Calculated properties

ωB97M-V//ωB97X-D3(BJ) predicts that the reaction of Rh(CH₃O)₂F₄ with CH₃OH to form Rh(CH₃O)₃F₃ and HF in the gas phase (remark: this method missed its lab check on transition metals' reaction enthalpies) has a reaction enthalpy at 298 K of -52.2 kJ/mol, a Gibbs energy of reaction at 100 °C and 1 bar of -36.6 kJ/mol, a Gibbs energy of reaction at 200 °C and 1 bar of -32.7 kJ/mol, a Gibbs energy of reaction at 300 °C and 1 bar of -29.0 kJ/mol and a Gibbs energy of reaction at 400 °C and 1 bar of -25.5 kJ/mol.
CCSD(T)//ωB97X-D3(BJ) predicts that the reaction of Ta(CH₃)(NH₂)₂Cl₂ with NH₃ to form Ta(NH₂)₃Cl₂ and CH₄ in the gas phase (remark: the same calculation in ωB97M-V missed its lab check on transition metals' reaction enthalpies) has a reaction enthalpy at 298 K of -105.0 kJ/mol.
ωB97M-V//ωB97X-D3(BJ) gives the gas-phase ligand exchange GeH3Cl + BH3 → GeH4 + BH2Cl (remark: not checked against measurements) a reaction enthalpy at 298 K of -33.3 kJ/mol, a Gibbs energy of reaction at 100 °C and 1 bar of -33.1 kJ/mol, a Gibbs energy of reaction at 200 °C and 1 bar of -32.9 kJ/mol, a Gibbs energy of reaction at 300 °C and 1 bar of -32.7 kJ/mol and a Gibbs energy of reaction at 400 °C and 1 bar of -32.4 kJ/mol.
PW6B95-D3(BJ)//ωB97X-D3(BJ) predicts that the gas-phase abstraction Nb(N(CH3)2)5 + H → Nb(CH3NCH2)(N(CH3)2)4 + H2 (remark: the same calculation in ωB97M-V missed its lab check on transition metals' reaction enthalpies) has a reaction enthalpy at 298 K of -110.6 kJ/mol.
ωB97M-V//ωB97X-D3(BJ) gives the metathesis reaction In(CH₃)₃ + TiCl₄ → In(CH₃)₂Cl + Ti(CH₃)Cl₃ in the gas phase (remark: not checked against measurements) a reaction enthalpy at 298 K of -15.1 kJ/mol, a Gibbs energy of reaction at 100 °C and 1 bar of -17.6 kJ/mol, a Gibbs energy of reaction at 200 °C and 1 bar of -18.7 kJ/mol, a Gibbs energy of reaction at 300 °C and 1 bar of -19.9 kJ/mol and a Gibbs energy of reaction at 400 °C and 1 bar of -21.2 kJ/mol.
r²SCAN-D4//ωB97X-D3(BJ) predicts that the metathesis reaction ZrCl₄ + BBr₃ → ZrBrCl₃ + BBr₂Cl in the gas phase (remark: not checked against measurements) has a reaction enthalpy at 298 K of -10.2 kJ/mol.
PBE0-D3(BJ)//ωB97X-D3(BJ) predicts that the abstraction reaction SnCl₂ + CH₃ → SnCl + CH₃Cl in the gas phase has a reaction enthalpy at 298 K of 46.6 kJ/mol.
ωB97M-V//ωB97X-D3(BJ) predicts that the metathesis reaction SiHCl₃ + Ga(CH₃)₃ → SiHCl₂CH₃ + Ga(CH₃)₂Cl in the gas phase (remark: not checked against measurements) has a reaction enthalpy at 298 K of -71.1 kJ/mol, a Gibbs energy of reaction at 100 °C and 1 bar of -74.6 kJ/mol, a Gibbs energy of reaction at 200 °C and 1 bar of -75.8 kJ/mol, a Gibbs energy of reaction at 300 °C and 1 bar of -77.1 kJ/mol and a Gibbs energy of reaction at 400 °C and 1 bar of -78.4 kJ/mol.